DFT results

Within transition-state theory on HSE06-D3(BJ)//r2SCAN+rVV10, the reaction O-H* + HfCp(NMe2)3 → O-Hf(C5H5)(NMe2)2* + HNMe2 (HfCp(NMe2)3 = (cyclopentadienyl)tris(dimethylamido)hafnium) at a full inhibitor layer of trimethoxy(phenyl)silane (bound by SiPh(OMe)3 + H* → SiC8H11O2* + CH4O; 2.5 per nm²) on amorphous HfO2 surface bearing 6.7 OH groups per nm² (1.19 nm² cell, gas at 10 Pa) (remark: not checked against measurements; a structure isn't fully relaxed; from a constrained structure, not a true saddle; one patch of a glass that a learned potential made; the final products' energy is unknown; with estimated vibrations) is found to have a base-10 logarithm of the per-site net rate in s⁻¹ at 150 °C, assuming no competing reactions of -70.3, a base-10 logarithm of the per-site net rate in s⁻¹ at 250 °C, assuming no competing reactions of -58.3 and a base-10 logarithm of the per-site net rate in s⁻¹ at 350 °C, assuming no competing reactions of -50.1.